{"compound": "bare Cu(111)", "system": "inhibitor layer of (dimethylamino)dimethyl(octyl)silane (bound by SiMe2(nOct)(NMe2) → SiC12H28N* + ½ H2), 1.48 nm² cell", "method": "rev-vdW-DF2//r2SCAN+rVV10", "remark": "r2SCAN+rVV10 missed its lab check on layers' densities and losses", "reaction energy per newly adsorbed molecule as the surface density rises from 0 to 0.7 molecules/nm² [eV]": -0.66, "reaction energy per newly adsorbed molecule as the surface density rises from 0.7 to 1.3 molecules/nm² [eV]": -0.45, "reaction energy per newly adsorbed molecule as the surface density rises from 1.3 to 2 molecules/nm² [eV]": 0.48}
{"compound": "pristine (0001) face of the α polymorph of Al2O3", "system": "ordered monolayer of the thiol C8H18S (R-SH → RS* + H*, R = octyl, H* on a surface anion)", "method": "optB88-vdW on rev-vdW-DF2 geometries", "remark": "not checked against measurements; a small difference, which magnifies errors", "reaction energy per additional molecule as coverage goes from 2.56 to 3.41 nm⁻² (negative if favourable) [eV]": -2.0, "reaction energy per additional molecule as coverage goes from 3.41 to 5.11 nm⁻² (negative if favourable) [eV]": -2.4}
{"compound": "pristine W(110)", "system": "ordered monolayer of the carboxylic acid C12H24O3 (R-COOH → RCOO* + ½ H2, R = 11-hydroxyundecyl)", "method": "BEEF-vdW on rev-vdW-DF2 geometries", "remark": "not checked against measurements; a small difference, which magnifies errors", "reaction energy per additional molecule as coverage goes from 4.04 to 4.72 nm⁻² (negative if favourable) [eV]": -4.4}
{"compound": "a-HfO2 with a surface OH coverage of 6.7 per nm²", "system": "inhibitor layer of 1,2-ethanedithiol (bound by ethanedithiol + OH* → C2H5S2* + H2O), supercell area of 1.19 nm²", "method": "optB88-vdW//r2SCAN+rVV10", "remark": "r2SCAN+rVV10 missed its lab check on layers' densities and losses; one patch of a glass that a learned potential made; the full layer is unfavourable at 200 °C and 100 Pa", "reaction energy per newly adsorbed molecule as the surface density rises from 2.5 to 3.3 molecules/nm² [eV]": 0.12, "reaction energy per newly adsorbed molecule as the surface density rises from 3.3 to 4.2 molecules/nm² [eV]": 0.72}
{"compound": "a-SiO2 with a surface OH coverage of 4.1 per nm²", "system": "inhibitor layer of pyridine (bound by pyridine → pyridine*), supercell area of 1.45 nm²", "method": "r2SCAN+rVV10", "remark": "this method missed its lab check on layers' densities and losses; one patch of a glass that a learned potential made; the slab has a lower form; this layer may not form", "reaction energy per newly adsorbed molecule as the surface density rises from 0 to 0.7 molecules/nm² [eV]": -1.17, "reaction energy per newly adsorbed molecule as the surface density rises from 0.7 to 1.4 molecules/nm² [eV]": -0.90}
{"compound": "bare Mo(110)", "system": "ordered monolayer of the phosphonic acid C2H7O3P (R-PO(OH)2 → RPO3H* + ½ H2, R = ethyl)", "method": "BEEF-vdW on rev-vdW-DF2 geometries", "remark": "not checked against measurements; a small difference, which magnifies errors", "reaction energy per additional molecule as coverage goes from 3.58 to 4.09 nm⁻² (negative if favourable) [eV]": -2.3, "reaction energy per additional molecule as coverage goes from 4.09 to 4.77 nm⁻² (negative if favourable) [eV]": -2.8}